Calculated properties

GGA-PBE run on Sr2HfSnO6(100) surface (No. 87), film thickness 11.5 Å finished: computed E_gap = 2.66 eV
HSE06@PBE run on GaAl4P5 (I-4), (100) surface, 8.7 Å film finished: electron affinity (EA) = 4.67 eV
DFT-LDA run on PbSe, slab model of the (110) surface, roughly 13 Å in thickness, outermost Pb sites occupied by Cd (remark: doubtful: the gap is so narrow that the bands may be crossed or inverted) finished: computed E_gap = 0.12 eV
DFT-LDA run on α-SnO (P4/nmm) finished: DOS near EF (about ±0.2 eV) = 0.035 states/eV per atom
PBE+D3(BJ) run on GeSiO4 (Pmn21), (100) surface, 5.6 Å film finished: ionisation energy = 8.12 eV
r²SCAN run on zinc blende SiGe, Ga_Si, 1 in every 16 substituted finished: computed maximum bandgap in the neighbourhood of the Fermi energy = 0.758 eV, computed E_gap (HOMO-LUMO) = 0.000 eV; vs experimental value: Si0.5Ge0.5 (alloy, amorphous): optical gap = 1.43 eV (film, hydrogenated a-Si,Ge:H, about 50 at.% Ge, magnetron sputtered, Tauc plot)
GFN1-xTB (tight binding) run on HfGeSi4N8 (No. 6) (remark: doubtful: the cell is unstable against strain in DFT) finished: K0 = 113 GPa
r²SCAN run on Mg3ZnO4(11-20) surface (No. 166), film thickness 6.0 Å finished: ionisation energy = 4.95 eV
GGA-PBE run on W2MoSi6 (Fmmm), neutral Mo-on-Si antisite (next to 3 Mo, 5 Si and 2 W), 27-atom cell, from the pure elements (remark: doubtful: it includes the strain energy of another functional's geometry) finished: defect formation energy = 3.90 eV
r²SCAN run on Cr4MoW3N8 (No. 164) (remark: doubtful) finished: DOS near EF (about ±0.4 eV) = 0.630 states/eV per atom
vdW-DF-cx run on MgZnSe2(10-10) surface (No. 186), film thickness 3.5 Å finished: ionisation energy = 5.99 eV
HSE06@PBE run on Ga3AlAs4 (Cm), (010) surface, 8.2 Å film finished: computed E_gap = 1.71 eV; vs experimental value: Ga0.75Al0.25As (alloy, F-43m): band gap = 1.81 eV (film, 300 K, direct, reflectivity)